First-principles data

SiCO4 (P1) by SevenNet-0 (machine-learned potential) => isotropic shear modulus μ (Hill approximation) 36.23 GPa, Hill-averaged Young's modulus 90.28 GPa, highest zone-center phonon frequency of the computed cell 1172 cm^-1, ΔE_mix vs. P1 SiO2 and P1 CO2 20.71 meV per atom, ν (Hill average) 0.246, longitudinal sound velocity vl (polycrystalline) 6.775 km s⁻¹
Pd5Sn (R32), (10-10) surface, 6.9 Å film by r2SCAN meta-GGA => work function 4.69 eV
ordered Sn0.25Ge0.75S0.5Se0.5 (Cm) by r²SCAN+rVV10 => unit-cell edge length a 8.955 angstrom, b 7.604 angstrom, c-axis lattice parameter 11.02 angstrom
Ga2S2Te (I41md), Ir substituting for Ga, 1 in 12 by HSEsol (remark: doubtful) => calculated widest band gap in the vicinity of the Fermi level 1.018 eV
Hf4ZrRh intermetallic (P4/mmm) by r2SCAN meta-GGA => unit-cell edge length a 3.225 angstrom, c-axis lattice parameter 11.89 angstrom
Y3C (R-3m), (11-20) surface, 7.1 Å film by HSE06 hybrid DFT => N(E) within ~0.2 eV of EF 0.603 states/eV per atom
K2N2F (C2/m) by PET-MAD-S 1.6 (machine-learned potential) => bulk modulus K 26 GPa
ordered Si3.5Ge1.5C2 (P1), V_Si⁰ (site 5 of 7), vs. pure elements, 28 atoms/cell by HSE06 hybrid DFT (remark: doubtful: it includes the strain energy of another functional's geometry) => E_form 1.38 eV
Zr2S (P63/mmc) by HSE12 => N(E) within ~0.4 eV of EF 0.305 states/eV per atom
UPt3 intermetallic (P63/mmc), (0001) face, 9.9 Å thick layer by DFT-LDA => magnetic moment per atom 0.33 Bohr magnetons per atom
FeGeO3 clinopyroxene (C2/c), (001) surface, 5.0 Å film by HSE06 hybrid DFT => calculated Eg 2.45 eV
YGa4Al (Pmma) by HISS => N(E) within ~0.4 eV of EF 0.298 states/eV per atom